Simulation summary

## clean Pt(111), (dimethylamino)trimethylsilane adsorbed, A = 1.07 nm² per cell
transition-state theory on rev-vdW-DF2//r2SCAN+rVV10 results
remark: this method missed its lab check on desorption; its electronic state is in doubt
Arrhenius activation energy of molecular desorption at 250 °C: 1.14 eV
log10[k_des,mol (s⁻¹)] at 150 °C: 5.1
log10[k_des,mol (s⁻¹)] at 250 °C: 7.7
log10[k_des,mol (s⁻¹)] at 350 °C: 9.4
log10[k_des,mol (s⁻¹)] at 450 °C: 10.7

## copper dialuminide (CuAl2) (#140), carbon diffusing interstitially, along the [001] axis of maximum diffusivity
r2SCAN + harmonic transition-state theory results
remark: not checked against measurements
log₁₀[D(100 °C)/(m² s⁻¹)]: -17.1
log₁₀[D(400 °C)/(m² s⁻¹)]: -11.9
log₁₀[D(800 °C)/(m² s⁻¹)]: -9.5
apparent activation energy of the diffusion coefficient at 400 °C: 0.87 eV
log₁₀ of the diffusivity prefactor in m²/s at 400 °C: -5.4

## Ru(acac)(CO)(ads) on Ru(10-15), acac: acetylacetonate
rev-vdW-DF2 results
net charge of the adsorbed species by Bader analysis: -0.92 e
work function change upon adsorption at one adsorbate per 1.69 nm²: -0.17 eV
highest harmonic vibrational frequency of the adsorbate: 3069 cm⁻¹

## buckled-dimer Si0.5Ge0.5(100)p(2×2) surface without adsorbates, surface Ge atom (bonded to H and 3 Si; 0.4 Å below the adsorbate-free surface's top heavy atom) beside reacted HCl (split into Cl (on Si) and H (on Ge)), adsorbed at a surface density of 0.82 × 10¹⁴ per cm²
PBEsol ΔSCF on r2SCAN+rVV10 geometries results
remark: one random arrangement of the alloy; a 3p hole stands in for the 3d one; other products may be lower
Ge 3d5/2 binding energy (referenced to the vacuum level of the adsorbate-free surface, calibrated to one measured line): 34.16 eV
Ge 3d5/2 binding energy shift relative to the substrate peak: 0.23 eV

## TiAl3 (I4/mmm)
r2SCAN+rVV10 on rescaled r2SCAN geometries results
formation energy: -0.44 eV per atom
experimental value: TiAl3 (γ, I4/mmm): formation enthalpy -142.3 kJ/mol

## h-BN-like AlN with 16.7% Sc substitution on the cation sublattice, layers constrained to be planar, lattice-matched in plane to wurtzite (0001), biaxially strained by +3%, one SQS supercell (Al40Sc8N48)
r2SCAN+rVV10 results
remark: not checked against measurements
film energy relative to the wurtzite-type film: 134.7 meV per formula unit

## Si2N2O (Cmc21), vacancy of N next to interstitial H, charge -2, C1 symmetry, local vibrational mode: the only one, mainly a stretch of Si-H
r2SCAN results
deuterium isotopic shift Δν in the harmonic approximation (D substituted for the defect H): -507.2 cm⁻¹
harmonic frequency ratio r = ω(H)/ω(D) for deuterium substitution of the defect's hydrogen: 1.394

## Pd5GaAs (#123), at the r2SCAN equilibrium geometry
HSE06 + Boltzmann transport with a constant mean free path results
remark: the same calculation in r2SCAN missed its lab check
low-field ordinary Hall constant at 295 K for a field applied along the a direction (positive if hole-like): 3.07 ×10⁻¹⁰ m³/C
ordinary part of the weak-field Hall coefficient at 295 K for H//c (R_H < 0 if electron-like): 0.144 ×10⁻¹⁰ m³/C
ordinary ⟨R_H⟩ (295 K, B → 0, orientation average): 2.10 ×10⁻¹⁰ m³/C

## thermal ALD of TaSi2 on Si-terminated TaSi2(10-12) from TaCp(CO)4, then SiHCl3, then H2, doses: 10 Pa for 2 s then 100 Pa for 10 s then 100 Pa for 10 s, with 5 s purges
a mean-field microkinetic model on optB88-vdW//rev-vdW-DF2 (worse than guessing on published processes) results
remark: this model missed its lab check; the model has no sink for the precursor's carbon, so any that stays limits growth; saturation is unsure, as dense layers rebuild the surface; etching, with solid TaC favoured; that may be false, as this functional puts deposition too far uphill; the amount may depend on the film's assumed reach
net number of Si atoms deposited per unit area per cycle at 400 °C: -5.8 atoms/nm²
net number of Ta atoms deposited per unit area per cycle at 400 °C: -2.9 atoms/nm²

## stepwise complex formation reaction [RhCl(H2O)5]²⁺ + Cl⁻ ⇌ [RhCl2(H2O)4]⁺ + H2O in aqueous medium
PBE0-D3(BJ)/SMD//B3LYP-D4 with 12 explicit outer waters results
remark: the same calculation in ωB97M-V/SMD missed its lab check; the method's mean absolute error on like measurements is 2.2 log units
log stability constant (log₁₀ K) at 25 °C: 1.7

## HfF4(100), reaction HfCl2* + 2 F* → Hf vacancy + HfF2Cl2(g) at a top Hf atom (originally bonded to 6 F), 1.52 nm² cell
r2SCAN+rVV10 results
remark: not checked against measurements; a state may be metastable
etch product desorption energy: 3.41 eV

## HfO + O⁻ channel of DEA to gaseous HfO2
ωB97M-V//ωB97X-D3(BJ) results
remark: not checked against measurements
0 K thermochemical threshold energy: 3.81 eV

## OSG network (SiCOH) of composition Si32C16O48H32 whose bridging units are 25% CH2, reaction Si-O + NH3 → Si-NH2 + H-O of one molecule with one Si-O bond, minimum over the sampled bonds of this type
r2SCAN on r2SCAN+rVV10 geometries results
remark: the same calculation in r2SCAN+rVV10 missed its lab check on reaction energies; the glass is a bond-switching model
ΔE_rxn (vs. free molecule + empty glass, negative = favourable): 0.35 eV

## the reaction SiOCH(CH2N(CH3)2)(CH3)* → dmap* + Si* on Ni-terminated δ-Ni2Si(100) (axes b < a < c), dmap: 1-dimethylamino-2-propoxide
harmonic transition-state theory on optB88-vdW//rev-vdW-DF2 results
remark: the same calculation in rev-vdW-DF2 missed its lab check on barriers; the saddle has no imaginary mode on a rigid slab
log10 of the forward rate coefficient in s⁻¹ at 200 °C: 2.4
log10 of the forward rate coefficient in s⁻¹ at 300 °C: 4.2
log10 of the forward rate coefficient in s⁻¹ at 400 °C: 5.5

## nickel monoaluminide (NiAl) (#221), free-standing (110) slab, 1.21 nm thick,, 6 atomic layers thick, top surface covered by an ordered fluorine overlayer at 8.6 atoms nm⁻², T = 300 K, current ∥ [1-10]
r2SCAN results
remark: not checked against measurements
conductance per unit width in the ballistic limit: 14.4 G₀/nm
ballistic Landauer conductance per cross-sectional area G/A: 0.917 ×10¹⁵ S/m²
area-normalized ballistic conductance relative to bulk: 0.892
CRTA conductivity divided by the bulk value at identical τ: 0.676
ballistic conductance normalized to the clean-film value in the same crystallographic direction: 1.05

## polar orthorhombic (Pca21) ZrO2 with Gd on 6.25% of the cation sites and compensating vacancies on 1.56% of the O sites, clamped to the polar phase's (001) plane at +2% biaxial strain, in its own lowest orientation, one quasi-random Zr30Gd2O63 cell
r2SCAN results
remark: not checked against measurements
shortest edge length of the pseudo-cubic unit cell: 5.042 Å
middle pseudocubic lattice parameter: 5.201 Å
longest cell edge in the pseudocubic setting: 5.398 Å